Calculated properties

SCAN+rVV10 predicts that tetragonal MnB [I41/amd] has a density of states within about 0.4 eV of the Fermi energy of 0.367 states/eV per atom, a spin polarization near the Fermi level of 9.66 % and a largest local magnetic moment (spin contribution) of 2.281 μB. DFT-PBEsol gives a (110)-oriented surface of monoclinic LaCu2F6 [C2/m] (3.7 Å film) a surface energy of 0.27 J/m^2. DFT (LDA) predicts that Nb incorporated on the Ta sublattice in rhombohedral AgTaO3 [R-3c] (1 in 8) has a calculated widest band gap in the vicinity of the Fermi level of 1.678 eV and a calculated E_LUMO − E_HOMO of 1.678 eV. r2SCAN+SOC gives a (010)-oriented surface of monoclinic SrLaGa2 [P21/m] (4.3 Å film) (remark: doubtful: it includes the strain energy of another functional's geometry) a surface energy of 0.85 J/m^2.